compound, symmetry, case, theory, remark, result
triclinic HgHI, P1, -, HSE06+D3, -, cell length a 4.344 angstrom; b lattice parameter 4.345 angstrom; lattice parameter c 11.26 angstrom; ρ 5.924 g/cm^3; average nearest-neighbour interatomic distance 2.117 angstrom; mean layer spacing 11.26 angstrom
orthorhombic Ca5NbN4F2, Amm2, "Bi_Nb, substitution level 1/4", r²SCAN+D3(BJ)-ATM, "doubtful: the cells may differ in a second way, such as a distortion that only some of them made, so their differences needn't come from the stated change", density of states within about 0.4 eV of the Fermi energy 0.134 states/eV per atom
(010)-oriented monoclinic Sc3MoN4 surface, P2/c, film thickness 12.4 Å, HSE12, -, IP 2.1 eV
rhombohedral NaCa3RuO6, R-3c, "Mn_Ru, substitution level 1/4", DFT (r2SCAN), not the ground state, cell length a 9.163 angstrom; lattice parameter c 11.11 angstrom; average distance from the impurity site to the 6 nearest atoms 1.924 angstrom; change in average atomic volume -1.199 %
B11 TiAu, P4/nmm, "Ag_Au, Ag doping level: 6.25%", DFT (PBEsol), -, density of states within about 0.4 eV of the Fermi energy 0.590 states/eV per atom
hexagonal Ta2CN, P-6m2, "neutral B_i, 32-atom supercell", vdW-DF-C09, -, density of states within about 0.4 eV of the Fermi energy 0.385 states/eV per atom
monoclinic Fe8Co2Si, C2/m, -, DFT (r2SCAN), -, cell length a 14.35 angstrom; b lattice parameter 2.879 angstrom; lattice parameter c 6.322 angstrom; ρ 7.806 g/cm^3; average nearest-neighbour interatomic distance 2.441 angstrom; lattice parameter β (conventional cell) 105.1 deg
tetragonal HoPO4, I41/amd, -, hybrid DFT (HSE06), -, theoretical energy band gap 6.5 eV
(110)-oriented monoclinic Pd2NiAu3Sn6 surface, C2/m, film thickness 4.0 Å, SOGGA, doubtful: it includes the strain energy of another functional's geometry, surface energy σ 1.0 J m⁻²
(110)-oriented tetragonal Co4Zn surface, I4/m, film thickness 3.9 Å, MACE-MPA-0 (machine-learned potential), -, surface energy σ 2.4 J m⁻²
triclinic Ag5In4, P-1, "neutral v_Ag (next to 6 Ag and 6 In), 36-atom supercell", DFT (r2SCAN), -, density of states within about 0.4 eV of the Fermi energy 0.328 states/eV per atom
TiTaNbRu3, P4mm, "neutral Ta-on-Ru antisite (next to 4 Nb, 5 Ru and 4 Ta), 24-atom cell", DFT (r2SCAN), -, average nearest-neighbor outward relaxation at the defect site 0.009 angstrom; maximum change in position of a host atom 0.083 angstrom
(11-20)-oriented hexagonal ScNi2Sb surface, P63/mmc, film thickness 10.5 Å, DFT (r2SCAN), -, average nearest-neighbour interatomic distance 2.549 angstrom; geometric slab thickness excluding atomic radii 8.685 angstrom; separation of the closest pair of atoms 2.464 angstrom
hexagonal MgCdCu3Ga, P63mc, -, SevenNet-l3i5 (machine-learned potential), -, bulk elastic modulus 97 GPa
hexagonal ScAs, P63/mmc, "neutral As_i, 32-atom supercell", DFT (r2SCAN), -, density of states within about 0.4 eV of the Fermi energy 0.210 states/eV per atom
Sc5GeSe5, C2/m, "(100) surface, 5.7 Å film", DFT (r2SCAN), -, density of states within about 0.2 eV of the Fermi energy 0.328 states/eV per atom
monoclinic Ti2V2Si2C, Cm, -, MACE-MPA-0 (machine-learned potential), -, bulk elastic modulus 152 GPa
(001)-oriented orthorhombic BiF2Cl surface, Cmcm, film thickness 10.8 Å, vdW-DF3-opt1, -, IP 8.2 eV
(11-20)-oriented hexagonal KLiS surface, P63/mmc, film thickness 8.3 Å, BEEF-vdW, -, surface energy σ 0.5 J m⁻²
hexagonal LaScO3, P-6m2, -, MACE-MPA-0 (machine-learned potential), without LO-TO splitting, maximum zone-center phonon frequency (no LO-TO splitting) 607 cm^-1
monoclinic BiAs3S6, P21/m, "sheet, 1-layer", DFT-LDA, -, E_vac − E_CBM 4.6 eV
monoclinic VFe2Pd4Pt2, C2/m, -, DFT (r2SCAN), doubtful, heat of formation -0.3 eV/atom
(001)-oriented ullmannite-type IrBiSe surface, -, film thickness 6.3 Å, DFT (r2SCAN), -, surface energy σ 0.9 J m⁻²
VZnGa2, -, "(100) film, ca. 9 Å thick, outermost vanadium exchanged for niobium", DFT (r2SCAN), -, net magnetic moment μ 0.3 μ_B/atom
trigonal Ca2Al2Se5, P-3m1, "neutral Se_i, 36-atom supercell", HSE06+D3(BJ), -, theoretical largest energy gap near the Fermi level 1.793 eV; theoretical E_LUMO − E_HOMO 1.793 eV
monoclinic PdSeO3, C2/m, -, MS0, "doubtful: differences from other cells or methods may come from unequal k-meshes, smearings or other settings", CBM effective mass 1.25 m_e
rhombohedral Ba2LaNbO6, R-3, "Ti_Nb, substitution level 1/4", OFR2, doubtful: it includes the strain energy of another functional's geometry, substitution energy 1.6 eV
haradaite (SrVSi2O7), -, "N_O (site 4 of 4), substitution level 1/28", WC, -, theoretical largest energy gap near the Fermi level 1.892 eV; theoretical E_LUMO − E_HOMO 0.428 eV
(11-20)-oriented rhombohedral MgZr3 surface, R-3m, film thickness 12.7 Å, DFT (r2SCAN), -, surface energy σ 1.6 J m⁻²
tetragonal HfRhPtZn, I-4m2, "Au_Pt, substitution level 1/8", DFT (PBEsol), -, density of states within about 0.4 eV of the Fermi energy 0.317 states/eV per atom
(010)-oriented monoclinic Ca2Zn3In surface, Cm, film thickness 4.5 Å, optPBE-vdW, doubtful: it includes the strain energy of another functional's geometry, surface energy σ 0.9 J m⁻²
rhombohedral CuZn2GaSe4, R3m, "neutral v_Cu, 32-atom supercell", BEEF-vdW, -, density of states within about 0.4 eV of the Fermi energy 0.205 states/eV per atom